According to r2SCAN+rVV10, the reaction O-AlMeCl* + N2H4 → O-AlCl(NHNH2)* + CH4 (co-reactant's ligand exchange; following O-H* + AlMe2Cl → O-AlMeCl* + CH4; the grafted Al is bonded to one O and one OH of the surface) on (101)-oriented alpha-cristobalite SiO₂ with a silanol number of 4.9 OH/nm2 (all single silanols) (1.63 nm² supercell) (remark: charges from the smooth valence density) has a QTAIM charge on the reacting O atom at the transition state of -1.51 e, a QTAIM charge on the reacting Al atom at the transition state of 2.42 e, a QTAIM charge on the reacting C atom at the transition state of -0.66 e and a QTAIM charge on the reacting N atom at the transition state of -1.12 e.